wurtzite AlN, Al-site Ir (Ir_{Al}), charge -1, spin 3/2, about C3v symmetry, nucleus: Ir with 4 N at 2.10 to 2.14 Å, part of the defect and with the most spin
functional: DD-PBE0 on HSE06 geometries
remark: transition-metal guests' couplings missed their lab check; much of the isotropic part may be the PAW potential's error; the PAW potential made test molecules' isotropic parts too large; the orbital term is left out, and may be large; the isotropic part lacks core polarization
¹⁹³Ir isotropic hyperfine parameter a: -64.8 MHz

rutile TiO₂ in P4₂/mnm, Ti-site Ir (Ir_{Ti}), charge +2, spin 3/2, about D2h symmetry, nucleus: Ir with 6 O at 1.89 to 1.94 Å, part of the defect and with the most spin
functional: HSE
remark: transition-metal guests' couplings missed their lab check; much of the isotropic part may be the PAW potential's error; the PAW potential made test molecules' isotropic parts too large; the orbital term is left out, and may be large; the isotropic part lacks core polarization; in a test radical the isotropic part was over 25% off the all-electron value
¹⁹³Ir isotropic hyperfine parameter a: -72.6 MHz